Simulation summary

We ran r²SCAN on Ba3PtPd8 [R-3m, No. 166] (using the Ca3PtPd8 cell parameters) and found that its calculated energy band gap is 0.00 eV.
We ran LDA on CaAuHg3 [I4mm, No. 107] (using the CaAuZn3 cell parameters) and found that its calculated energy band gap is 0.00 eV.
We ran PBEsol on LaAsS4 [I41/a, No. 88] and found that its calculated energy band gap is 0.22 eV.
We ran PBEsol on FeCo5Ga2 [I4/mmm, No. 139] (uniaxial strain ∥ [100]: +1%) and found that its calculated energy band gap is 0.00 eV.